At the LAK on r²SCAN geometries level, an O atom (bonded to 1 In and 2 Ga; 2.76 Å from the defect) at an O vacancy (charge 0; the missing O was bonded to 2 In, 1 Ga and 1 Zn; nearest metals Ga at 1.4 Å, Zn at 1.6 Å, In at 2.5 Å, In at 2.9 Å and Ga at 3.1 Å) in low-density amorphous InGaZnO₄ (5.53 g/cm³) (remark: such values missed their lab check; a learned potential made the glass) shows a ¹⁷O quadrupolar coupling constant C_Q of 5.22 MHz.
According to r²SCAN-D4//ωB97X-D3(BJ), the gas-phase ion-pair formation e⁻ + SeMeCl → SeCl⁻ + CH3⁺ + e⁻ (remark: not checked against measurements) has a thermochemical threshold at 0 K of 10.23 eV.
At the RPBE//rev-vdW-DF2 level, the reaction Al(CH3CH(CH2)CH3)3Br* + TiBr3* → Al(CH3CH(CH2)CH3)2Br* + Ti(CH3CH(CH2)CH3)Br3* on Al-terminated γ-TiAl(110) (remark: may include the slab's own magnetism) shows an activation energy relative to the separately adsorbed reactants of 1.19 eV.
At the DD-RSH-CAM level, Ge-site W in tetragonal ordered Ge₀.₂₅Si₀.₇₅ (P4̄m2) (ordered phase of the alloy) shows a minimum W–Si interatomic distance in charge state 0 of 2.43 angstrom, an off-center displacement of W (charge state 0) of 0.04 angstrom, a minimum W–Si interatomic distance in charge state -1 of 2.40 angstrom and an off-center displacement of W (charge state -1) of 0.05 angstrom.